Simulation summary

Al2 Co5 in R-3m, #166 | DFT-PBEsol | magnetic moment 0.89 μB per atom
Co1 H1 O3 Sr2 in Immm, #71 | rMS-RPBEl | magnetic moment 0.06 μB per atom
Co2 Fe7 in P-3m1, #164, +0.5% biaxial strain in the (0001) plane | DFT-PBEsol | magnetic moment 2.29 μB per atom
C2 Ta1 V2 in C2/c, #15, on the lattice of Zr2TaC2 | DFT-r2SCAN | magnetic moment 0.19 μB per atom
Ag2 Ba1 Cu1 F8 in I-4, #82 | DFT-r2SCAN | magnetic moment 0.08 μB per atom
Ge1 S1 U1 in I4/mmm, #139 | DFT-PBEsol | magnetic moment 0.56 μB per atom
Br4 Cs2 F2 Mn1 in I4/mmm, #139, on the lattice of Cs2MnF2Cl4 | DFT-HSE06 | magnetic moment 0.33 μB per atom
F6 Mn1 Sr1 in P312, #149 | vdW-DF-cx | magnetic moment 0.38 μB per atom
wurtzite manganous sulfide, at 3 GPa | HSE12s (remark: not the ground state) | magnetic moment 2.49 μB per atom
Cu1 Fe1 Ga2 in P4/mmm, #123 | PBEsol+SOC | magnetic moment 0.39 μB per atom
C14H20CuF12N2O2 in P2/c, #13 | rev-vdW-DF2+U | magnetic moment 0.02 μB per atom
Co2 Ni4 Pd1 Ru1 in P-4m2, #115 | DFT (LDA) | magnetic moment 0.54 μB per atom